Formula & Symmetry & Functional & Result \\
\hline
Al12 Ga1 Mg16 & Cm & r²SCAN & plasma energy 3.97 eV; Fermi velocity vF (rms) 5.84 ×10⁵ m/s; resistivity–mean free path product (ρλ) 20.4 ×10⁻¹⁶ Ω m²; minimum unscreened plasma frequency 3.81 eV; maximum plasma energy ħω_p 4.12 eV; figure of merit ρλ along the optimal transport axis 19.4 ×10⁻¹⁶ Ω m² \\
ZrNb2AlB8 & P6/mmm & r²SCAN & plasma energy 5.11 eV; Fermi velocity vF (rms) 6.65 ×10⁵ m/s; resistivity–mean free path product (ρλ) 13.3 ×10⁻¹⁶ Ω m²; minimum unscreened plasma frequency 4.41 eV; maximum plasma energy ħω_p 5.42 eV; figure of merit ρλ along the optimal transport axis 11.9 ×10⁻¹⁶ Ω m² \\
Pd6AuGa2 & Fmmm & r²SCAN & plasma energy 5.87 eV; Fermi velocity vF (rms) 7.68 ×10⁵ m/s; resistivity–mean free path product (ρλ) 11.7 ×10⁻¹⁶ Ω m²; minimum unscreened plasma frequency 5.49 eV; maximum plasma energy ħω_p 6.36 eV; figure of merit ρλ along the optimal transport axis 10.5 ×10⁻¹⁶ Ω m² \\
B2 Ga1 Rh5 Ti2 & P4/mbm & r²SCAN & plasma energy 3.11 eV; Fermi velocity vF (rms) 3.15 ×10⁵ m/s; resistivity–mean free path product (ρλ) 17.1 ×10⁻¹⁶ Ω m²; minimum unscreened plasma frequency 1.14 eV; maximum plasma energy ħω_p 5.14 eV; figure of merit ρλ along the optimal transport axis 6.58 ×10⁻¹⁶ Ω m² \\
HfPt3Al & C2/m & r²SCAN & plasma energy 3.76 eV; Fermi velocity vF (rms) 5.35 ×10⁵ m/s; resistivity–mean free path product (ρλ) 19.9 ×10⁻¹⁶ Ω m²; minimum unscreened plasma frequency 2.97 eV; maximum plasma energy ħω_p 4.32 eV; figure of merit ρλ along the optimal transport axis 15.9 ×10⁻¹⁶ Ω m² \\
Cu4Ag3 & I4/mmm & r²SCAN & plasma energy 8.44 eV; Fermi velocity vF (rms) 11.7 ×10⁵ m/s; resistivity–mean free path product (ρλ) 8.27 ×10⁻¹⁶ Ω m²; minimum unscreened plasma frequency 8.16 eV; maximum plasma energy ħω_p 8.57 eV; figure of merit ρλ along the optimal transport axis 7.75 ×10⁻¹⁶ Ω m² \\
YMgAgAu & F-43m & r²SCAN & plasma energy 5.85 eV; Fermi velocity vF (rms) 7.06 ×10⁵ m/s; resistivity–mean free path product (ρλ) 10.6 ×10⁻¹⁶ Ω m² \\
Al1 Gd3 Ni8 & P63/mmc & r²SCAN & plasma energy 2.45 eV; Fermi velocity vF (rms) 2.13 ×10⁵ m/s; resistivity–mean free path product (ρλ) 21.7 ×10⁻¹⁶ Ω m²; minimum unscreened plasma frequency 2.14 eV; maximum plasma energy ħω_p 2.98 eV; figure of merit ρλ along the optimal transport axis 15.6 ×10⁻¹⁶ Ω m² \\
C2 Ga2 Mo3 Ti1 & P3m1 & r²SCAN & plasma energy 4.11 eV; Fermi velocity vF (rms) 4.47 ×10⁵ m/s; resistivity–mean free path product (ρλ) 13.8 ×10⁻¹⁶ Ω m²; minimum unscreened plasma frequency 1.44 eV; maximum plasma energy ħω_p 4.93 eV; figure of merit ρλ along the optimal transport axis 9.73 ×10⁻¹⁶ Ω m² \\
Ag1 Ba1 Ni1 P1 & P4/nmm & r²SCAN & plasma energy 4.19 eV; Fermi velocity vF (rms) 5.30 ×10⁵ m/s; resistivity–mean free path product (ρλ) 16.4 ×10⁻¹⁶ Ω m²; minimum unscreened plasma frequency 1.67 eV; maximum plasma energy ħω_p 4.99 eV; figure of merit ρλ along the optimal transport axis 11.9 ×10⁻¹⁶ Ω m² \\
F6 Sb1 Sn1 & Fm-3m & r²SCAN & plasma energy 2.84 eV; Fermi velocity vF (rms) 5.15 ×10⁵ m/s; resistivity–mean free path product (ρλ) 32.9 ×10⁻¹⁶ Ω m² \\
Ca1 Rh3 Ti2 & P4/mmm & r²SCAN & plasma energy 3.55 eV; Fermi velocity vF (rms) 3.52 ×10⁵ m/s; resistivity–mean free path product (ρλ) 15.3 ×10⁻¹⁶ Ω m²; minimum unscreened plasma frequency 3.08 eV; maximum plasma energy ħω_p 4.33 eV; figure of merit ρλ along the optimal transport axis 10.9 ×10⁻¹⁶ Ω m² \\
Al1 Pd1 Y1 & Pbcm & r²SCAN & plasma energy 3.26 eV; Fermi velocity vF (rms) 3.42 ×10⁵ m/s; resistivity–mean free path product (ρλ) 17.7 ×10⁻¹⁶ Ω m²; minimum unscreened plasma frequency 2.95 eV; maximum plasma energy ħω_p 3.75 eV; figure of merit ρλ along the optimal transport axis 13.8 ×10⁻¹⁶ Ω m² \\
CrGa2 & P4/mmm & r²SCAN & plasma energy 3.25 eV; Fermi velocity vF (rms) 3.73 ×10⁵ m/s; resistivity–mean free path product (ρλ) 18.9 ×10⁻¹⁶ Ω m²; minimum unscreened plasma frequency 2.71 eV; maximum plasma energy ħω_p 3.49 eV; figure of merit ρλ along the optimal transport axis 17.3 ×10⁻¹⁶ Ω m² \\
B2 Ir5 Mg2 Rh1 & P4/mbm & r²SCAN & plasma energy 3.93 eV; Fermi velocity vF (rms) 3.84 ×10⁵ m/s; resistivity–mean free path product (ρλ) 14.7 ×10⁻¹⁶ Ω m²; minimum unscreened plasma frequency 2.66 eV; maximum plasma energy ħω_p 5.69 eV; figure of merit ρλ along the optimal transport axis 7.50 ×10⁻¹⁶ Ω m² \\
Ga1 Mg8 Pd2 & Cm & r²SCAN & plasma energy 5.08 eV; Fermi velocity vF (rms) 8.23 ×10⁵ m/s; resistivity–mean free path product (ρλ) 16.6 ×10⁻¹⁶ Ω m²; minimum unscreened plasma frequency 4.26 eV; maximum plasma energy ħω_p 5.50 eV; figure of merit ρλ along the optimal transport axis 14.1 ×10⁻¹⁶ Ω m² \\
ScAl3 & P63/mmc & r²SCAN & plasma energy 5.04 eV; Fermi velocity vF (rms) 6.32 ×10⁵ m/s; resistivity–mean free path product (ρλ) 12.8 ×10⁻¹⁶ Ω m²; minimum unscreened plasma frequency 5.03 eV; maximum plasma energy ħω_p 5.07 eV; figure of merit ρλ along the optimal transport axis 12.3 ×10⁻¹⁶ Ω m² \\
Ca1 Ir1 Mg1 & Pnma & r²SCAN & plasma energy 3.17 eV; Fermi velocity vF (rms) 4.18 ×10⁵ m/s; resistivity–mean free path product (ρλ) 22.5 ×10⁻¹⁶ Ω m²; minimum unscreened plasma frequency 3.09 eV; maximum plasma energy ħω_p 3.26 eV; figure of merit ρλ along the optimal transport axis 21.3 ×10⁻¹⁶ Ω m² \\
Au5Bi2 & C2/m & r²SCAN & plasma energy 3.86 eV; Fermi velocity vF (rms) 6.08 ×10⁵ m/s; resistivity–mean free path product (ρλ) 21.5 ×10⁻¹⁶ Ω m²; minimum unscreened plasma frequency 3.16 eV; maximum plasma energy ħω_p 4.20 eV; figure of merit ρλ along the optimal transport axis 18.5 ×10⁻¹⁶ Ω m² \\
ZrPd2Si2 & Cmc21 & r²SCAN & plasma energy 3.13 eV; Fermi velocity vF (rms) 4.06 ×10⁵ m/s; resistivity–mean free path product (ρλ) 21.3 ×10⁻¹⁶ Ω m²; minimum unscreened plasma frequency 2.80 eV; maximum plasma energy ħω_p 3.41 eV; figure of merit ρλ along the optimal transport axis 17.2 ×10⁻¹⁶ Ω m² \\
Mo1 Pt6 Rh5 & Immm & r²SCAN & plasma energy 4.48 eV; Fermi velocity vF (rms) 3.10 ×10⁵ m/s; resistivity–mean free path product (ρλ) 8.45 ×10⁻¹⁶ Ω m²; minimum unscreened plasma frequency 4.19 eV; maximum plasma energy ħω_p 4.96 eV; figure of merit ρλ along the optimal transport axis 7.05 ×10⁻¹⁶ Ω m² \\
ordered SrMg0.75Zn0.25 & P4/mmm & r²SCAN & plasma energy 4.15 eV; Fermi velocity vF (rms) 5.39 ×10⁵ m/s; resistivity–mean free path product (ρλ) 16.9 ×10⁻¹⁶ Ω m²; minimum unscreened plasma frequency 4.15 eV; maximum plasma energy ħω_p 4.16 eV; figure of merit ρλ along the optimal transport axis 16.6 ×10⁻¹⁶ Ω m² \\
C1 Hf1 N3 Ti3 & Pm-3m & r²SCAN & plasma energy 6.41 eV; Fermi velocity vF (rms) 6.66 ×10⁵ m/s; resistivity–mean free path product (ρλ) 8.17 ×10⁻¹⁶ Ω m² \\
Ga2 La3 Rh1 & Pnma & r²SCAN & plasma energy 1.80 eV; Fermi velocity vF (rms) 2.15 ×10⁵ m/s; resistivity–mean free path product (ρλ) 35.3 ×10⁻¹⁶ Ω m²; minimum unscreened plasma frequency 1.22 eV; maximum plasma energy ħω_p 2.39 eV; figure of merit ρλ along the optimal transport axis 20.8 ×10⁻¹⁶ Ω m² \\
Ge1 O1 Sc1 & P4/nmm & r²SCAN & plasma energy 6.60 eV; Fermi velocity vF (rms) 12.1 ×10⁵ m/s; resistivity–mean free path product (ρλ) 14.4 ×10⁻¹⁶ Ω m²; minimum unscreened plasma frequency 0.98 eV; maximum plasma energy ħω_p 8.06 eV; figure of merit ρλ along the optimal transport axis 9.68 ×10⁻¹⁶ Ω m² \\
La2RhPd4Sb3 & P-4m2 & r²SCAN & plasma energy 3.36 eV; Fermi velocity vF (rms) 3.55 ×10⁵ m/s; resistivity–mean free path product (ρλ) 16.9 ×10⁻¹⁶ Ω m²; minimum unscreened plasma frequency 1.97 eV; maximum plasma energy ħω_p 3.87 eV; figure of merit ρλ along the optimal transport axis 13.1 ×10⁻¹⁶ Ω m² \\
Cs2 Rb1 Sb2 Sn1 & Ibam & r2SCAN+rVV10 & plasma energy 1.69 eV; Fermi velocity vF (rms) 3.70 ×10⁵ m/s; resistivity–mean free path product (ρλ) 66.7 ×10⁻¹⁶ Ω m²; minimum unscreened plasma frequency 0.47 eV; maximum plasma energy ħω_p 2.72 eV; figure of merit ρλ along the optimal transport axis 27.1 ×10⁻¹⁶ Ω m² \\
Mg3 Ni1 Sc4 & P4/mmm & r²SCAN & plasma energy 3.83 eV; Fermi velocity vF (rms) 4.00 ×10⁵ m/s; resistivity–mean free path product (ρλ) 14.4 ×10⁻¹⁶ Ω m²; minimum unscreened plasma frequency 2.55 eV; maximum plasma energy ħω_p 4.33 eV; figure of merit ρλ along the optimal transport axis 12.0 ×10⁻¹⁶ Ω m² \\
CaNiBN & P4/nmm & r²SCAN & plasma energy 2.40 eV; Fermi velocity vF (rms) 4.71 ×10⁵ m/s; resistivity–mean free path product (ρλ) 44.7 ×10⁻¹⁶ Ω m²; minimum unscreened plasma frequency 0.84 eV; maximum plasma energy ħω_p 2.88 eV; figure of merit ρλ along the optimal transport axis 31.8 ×10⁻¹⁶ Ω m² \\
Pd9 Te2 Zr1 & P4/mmm & r²SCAN & plasma energy 3.06 eV; Fermi velocity vF (rms) 3.38 ×10⁵ m/s; resistivity–mean free path product (ρλ) 19.0 ×10⁻¹⁶ Ω m²; minimum unscreened plasma frequency 2.24 eV; maximum plasma energy ħω_p 3.40 eV; figure of merit ρλ along the optimal transport axis 15.7 ×10⁻¹⁶ Ω m² \\
FeRh4Al5 & P4/mmm & r²SCAN & plasma energy 4.00 eV; Fermi velocity vF (rms) 5.87 ×10⁵ m/s; resistivity–mean free path product (ρλ) 21.2 ×10⁻¹⁶ Ω m²; minimum unscreened plasma frequency 3.34 eV; maximum plasma energy ħω_p 4.29 eV; figure of merit ρλ along the optimal transport axis 18.4 ×10⁻¹⁶ Ω m² \\
Fe1 Si1 Y1 & Pnma & r²SCAN & plasma energy 1.51 eV; Fermi velocity vF (rms) 2.00 ×10⁵ m/s; resistivity–mean free path product (ρλ) 46.0 ×10⁻¹⁶ Ω m²; minimum unscreened plasma frequency 1.14 eV; maximum plasma energy ħω_p 1.96 eV; figure of merit ρλ along the optimal transport axis 29.8 ×10⁻¹⁶ Ω m² \\